Calculations on RuCl(CO)<sub>3</sub> adsorbed on the Ru(0001) surface with optB88-vdW//rev-vdW-DF2 (remark: the same calculation in rev-vdW-DF2 missed its lab check) yield a formation energy (against Ru(s), CH4(g), H2O(g), HCl(g) and H2(g)) of 1.80 eV.
Calculations on cyclo[CCHCHCHCHCH] adsorbed on Mo(321) precovered with 7.2 C per nm² (1.11 nm² of surface per periodic cell) with RPBE//rev-vdW-DF2 (remark: the same calculation in rev-vdW-DF2 missed its lab check on clean surfaces; the surface itself rearranges; the layer rearranges into a higher form than its reference, and a lower one may exist) yield a formation energy (against CH4(g) and H2(g)) of 7.36 eV and a change in adsorption energy from the clean surface (positive if weaker) of 0.64 eV.
Calculations on the molecular N<sub>2</sub> interstitial defect in low-density a-InGaZnO<sub>4</sub> (5.53 g/cc) (at the edge of a void, where it stays intact as N<sub>2</sub> at net charge 0, neither N attached to a metal, electron chemical potential at the CBM, N<sub>2</sub> gas reservoir) with HSE06 (relaxed in HSE06) (remark: a learned potential made the glass; not checked against measurements; without dispersion; one site in one model; includes a lasting rearrangement of the glass) yield a formation energy (charge 0) of 0.67 eV.
With r2SCAN+rVV10//rev-vdW-DF2, we obtain for Ir(MeCp) adsorbed on Ir(211) (remark: the same calculation in rev-vdW-DF2 missed its lab check) a formation energy (against Ir(s), CH4(g) and H2(g)) of 4.50 eV.